| crystal | symmetry | system | method | result |
|---|---|---|---|---|
| MoCu2Cl6 | R-3, #148 | isolated sheet, number of layers: 1 | r2SCAN+D3(BJ) | electronic DOS in a window of about ±0.2 eV centered on the Fermi energy 0.546 states/eV per atom; spin polarization near E_F 99.93 %; highest spin magnetic moment among all atomic sites 2.068 μB |
| Al4Rh3 | R-3m, #166 | - | optB86b-vdW | electronic DOS in a window of about ±0.2 eV centered on the Fermi energy 0.474 states/eV per atom |